Computed values

HISS gives Ca$_4$CuNi$_3$Si$_8$ (space group C2/m, No. 12) a mean atomic volume of 17.5 Å³/atom.
PET-MAD-S 1.6 (machine-learned potential) gives Mg$_4$AuZn$_3$ (space group R$\bar{3}$m, No. 166) a mean atomic volume of 17.3 Å³/atom.
HSE gives the (110) surface of ScAu (space group Pm-3m) (9.5 Å film) a calculated energy band gap of 0.00 eV. As measured, bulk ScAu (CsCl type, Pm-3m) has a band gap of 0 eV (a metal, no gap).
LAK gives Be substituting for Al in WAl12 (space group Im-3) (8.33% Be) an electronic DOS in a window of about ±0.4 eV centered on the Fermi energy of 0.391 states/eV per atom.
HSEsol gives the Ba$_2$SrFeO$_6$ (100) surface (space group I4/m, No. 87) (film thickness 5.9 Å) (remark: doubtful: this k-mesh is coarse for a metal) an ionisation energy of 4.74 eV.
r2SCAN+rVV10 predicts that Co substituting for Cu in Ag2CuSnSe4 (space group I-4) (1 in 4) (remark: doubtful: it includes the strain energy of another functional's geometry) has a ΔE$_{sub}$ of -0.29 eV.
Stillinger-Weber (force field) gives HgZn$_4$SeS$_3$Te (space group Pm, No. 6) a shear sound speed (polycrystalline) of 2.165 km s⁻¹ and a Debye temperature derived from elastic moduli of 255.1 K.
r²SCAN gives P on the Te site in ZrInTe (space group P4/nmm, No. 129) (1/8 substitution) an electronic DOS in a window of about ±0.4 eV centered on the Fermi energy of 0.493 states/eV per atom.
OFR2 gives LaAlGe$_2$ (space group P$\bar{3}$m1, No. 164) (remark: doubtful: it includes the strain energy of another functional's geometry) an E$_f$ of -0.62 eV/atom.
v2-sregTM predicts that the NdAlH$_6$ (11$\bar{2}$0) surface (space group R$\bar{3}$m, No. 166) (film thickness 15.7 Å) (remark: doubtful) has an ionisation energy of 5.48 eV.
PET-OMat-S (machine-learned potential) predicts that neutral Co on the Pt site in TiCo$_2$Pt (space group P4/mmm, No. 123) (pure-element reservoirs, 32-atom supercell) has a defect formation enthalpy ΔH$_f$ of 1.17 eV.
r²SCAN predicts that Hf on the Ti site in TiPtNiZn (space group I$\bar{4}$m2, No. 119) (1/8 substitution) has a unit-cell parameter a of 3.871 Å, a c of 7.307 Å, a mean dopant-site bond length (CN = 12) of 2.729 Å and a volume change per atom of 1.253 %.